Calculated properties

Task: estimate the evGW0 result for chalcopyrite ZnSnP2 (I-42d, tetragonal).
Answer: calculated E_gap 1.80 eV
As measured, ZnSnP2 (I-42d) has a band gap of 1.45 eV (chalcopyrite).

Task: estimate the HSE06 result for Na2Ni3O5 (P-1, triclinic).
Answer: calculated E_gap 1.77 eV

Task: estimate the r2SCAN+rVV10 result for RuMo2Se4 (P1).
Answer: mass density 6.84 g/cm³, energy relative to competing phases 44 meV/atom and cohesive energy 4.83 eV per atom

Task: estimate the r2SCAN result for GdCo3B2 (P6/mmm, hexagonal).
Answer: bulk modulus B 203 GPa

Task: estimate the HSE06 result for LaSc(BO3)2 (R-3, rhombohedral).
Answer: calculated smallest valence-to-conduction band separation at the same k-point 6.66 eV, calculated band-gap energy (incl. SOC) 6.65 eV, mass density 4.24 g/cm³ and energy relative to competing phases 12 meV/atom

Task: estimate the strained cells' stresses (r2SCAN) result for SrIn2As2 (P2/m, monoclinic).
Answer: AMSET input longitudinal modulus 88 GPa

Task: estimate the G0W0 with spin-orbit coupling result for Hg3BeSe4 (P-43m, cubic).
Answer: calculated E_gap 0.76 eV

Task: estimate the r2SCAN with independent particles and HSE06's gap result for Ca3AgHf3F20 (P6_3/m, hexagonal) (gap: HSE06, wavelength: 589, thickness: 500).
Answer: polarization anisotropy of the absorption onset 0.31 eV, linear absorption coefficient at a wavelength of 589 nm 0.00 per μm, photovoltaic efficiency limit for an absorber thickness of 500 nm 6.2 % and independent-particle electronic dielectric constant 2.53

Q: What does r2SCAN+rVV10 give for Ag2HgGeTe4 (I-4, tetragonal)?
A: The mass density is 6.55 g/cm³, the energy relative to competing phases is 7 meV/atom and the cohesive energy is 2.73 eV per atom.

Q: What does r2SCAN give for MgAg6Sn (P4/mmm)?
A: The width of the hyperbolic energy window is 0.00 eV, the C* value in CIELAB colour space is 9, the CIELAB lightness is 90, the colour coordinate a* is -2, the b* is 8.6 and the minimum plasma energy over polarizations is 7.07 eV.

Task: estimate the r2SCAN+rVV10 result for YAlO3 (Pnma, orthorhombic).
Answer: κ_L along the highest-κ direction at room temperature (r2SCAN, BTE) 13.01 W/(m K) and Δκ_L/κ_L from natural to isotopically pure composition (r2SCAN+vdW, 300 K) 0.27 %

Q: What does HSE06 give for HgCd2SeS2 (Cmc2_1, orthorhombic)?
A: The calculated smallest valence-to-conduction band separation at the same k-point is 1.39 eV.

Q: What does HSE06 give for Ca4TiN4 (P-1, triclinic)?
A: The calculated E_gap is 2.48 eV.

Q: What does r2SCAN, from the optical spectrum give for Zr3As (P4_2/n, tetragonal)?
A: The ω_p,intra is 1.57 eV.

Q: What does PBEsol give for Nd2Rh3Al9(010) (Cmcm, orthorhombic)?
A: The surface energy σ is 1.75 J/m^2.

Task: estimate the r2SCAN result for Sr3Rh(CN)3(10-10) (P6_3/m, hexagonal).
Answer: surface energy σ 0.57 J/m^2